Calculated properties

the reaction cyclo[CCHCHCHCHCH]* → cyclo[CCCHCHCHCH]* + H* on Mo(321)
functional: optB88-vdW//rev-vdW-DF2
remark: the same calculation in rev-vdW-DF2 missed its lab check
activation energy (E$_{a}$) relative to the adsorbed reactant state: 0.56 eV

Al–O bond scission of AlO* to Al* + O* over Ru(0001)
functional: optB88-vdW//rev-vdW-DF2
remark: the same calculation in rev-vdW-DF2 missed its lab check
activation energy (E$_{a}$) relative to the adsorbed reactant state: 0.39 eV

bond scission of adsorbed RuO$_{3}$(OH) that gives RuO$_{3}$* and OH* on the Al-terminated (100) surface of RuAl
functional: rev-vdW-DF2
remark: this method missed its lab check
activation energy (E$_{a}$) relative to the adsorbed reactant state: 0.33 eV

CH$_{3}$CH(CH$_{3}$)OH(a) → CH$_{3}$C(CH$_{3}$)OH(a) + H(a) on the Rh(111) facet
functional: RPBE//rev-vdW-DF2
activation energy (E$_{a}$) relative to the adsorbed reactant state: 1.10 eV
saddle-point energy with respect to the gaseous reactant: 1.16 eV

the reaction CH3I* → CH3* + I* on Si-terminated IrSi(011) (axes b < a < c)
functional: RPBE//rev-vdW-DF2
activation energy (E$_{a}$) relative to the adsorbed reactant state: 0.67 eV
saddle-point energy with respect to the gaseous reactant: 0.69 eV

Al(C$_{2}$H$_{5}$)$_{2}$I* → Al(C$_{2}$H$_{5}$)$_{2}$* + I* on the Al-terminated θ-CuAl$_{2}$(001) surface
functional: RPBE//rev-vdW-DF2
remark: the top lies below the separated reactants or products
activation energy (E$_{a}$) relative to the adsorbed reactant state: 0.20 eV
saddle-point energy with respect to the gaseous reactant: -0.36 eV

CH$_{2}$CH$_{2}$I(a) → CH$_{2}$CHI(a) + H(a) on the Ir(111) facet
functional: r2SCAN+rVV10//rev-vdW-DF2
remark: the same calculation in rev-vdW-DF2 missed its lab check
activation energy (E$_{a}$) relative to the adsorbed reactant state: 1.28 eV

the reaction TaCl3* → TaCl2* + Cl* on Al-terminated Al3Ta(110)
functional: optB88-vdW//rev-vdW-DF2
remark: the same calculation in rev-vdW-DF2 missed its lab check
activation energy (E$_{a}$) relative to the adsorbed reactant state: 0.34 eV
saddle-point energy with respect to the gaseous reactant: -3.57 eV